DFT results

Task: estimate the MACE-MPA-0 (machine-learned potential) result for Co₃Mn₅ (space group I4/mmm, No. 139).
Answer: V/N 11 Å3/atom